Calculated properties

Task: estimate the DFT (r2SCAN) result for a Zn atom (bonded to 4 O; 3.31 Å from the defect) at an O vacancy holding one H (charge -1; as H on metal; the missing O was bonded to 2 In, 1 Ga and 1 Zn; nearest metals In at 2.1 Å, Ga at 2.1 Å, Zn at 2.2 Å, In at 2.3 Å and Zn at 3.3 Å) in amorphous InGaZnO4 (remark: not checked against measurements; a learned potential made the glass; it may ionize in a larger cell; metals trap two of the electrons, and in HSE06 such forms are almost never as stable as charge +1; without the cell's charged background, about 0.2 eV higher per unit of positive charge; with the core hole its sign may differ).
Answer: Zn 1s binding energy shift without final-state effects, relative to the Zn average in the defect-free film -0.21 eV and Zn 1s binding energy shift in the initial-state approximation, relative to the same atom without the defect -0.12 eV